According to HSE, TlIrTe2 in P-3m1 has a minimum optical phonon frequency ω$_{min}$ at the Γ point (imaginary modes negative) of 33.44 cm⁻¹.